MoSTe, 2D form by HSE06 (remark: doubtful) -> ionization energy 5.59 eV
HfSSe, 2D form by HSE06 -> ionization energy 6.24 eV
MoS2, 2D form by HSE06@PBE -> ionization energy 6.06 eV
NaBiCl4, 2D form, biaxially strained in plane by +4% by PBEsol -> ionization energy 7.46 eV
ZrSnS4, 2D form by r2SCAN -> ionization energy 6.94 eV
In2GaS3, sheet by HSE06@PBE -> ionization energy 6.73 eV
In6Se5S, 2D form by PBE (remark: doubtful) -> ionization energy 6.06 eV
PbCdBr4, sheet by PBE -> ionization energy 6.78 eV
ZrNBr, sheet, on the lattice of ZrNCl by revPBE -> ionization energy 6.05 eV
SbBiSeTe2, sheet by HSEsol (remark: doubtful) -> ionization energy 5.60 eV
SnGeSb4Te8, 2D form, uniaxially strained in-plane by +1.6%, normal to a shortest lattice vector by PBE (remark: doubtful: the k-points may have missed a band edge, or a crossing of bands) -> ionization energy 5.11 eV
ScSbSeTe2, 2D form by HSE06 (remark: doubtful) -> ionization energy 6.24 eV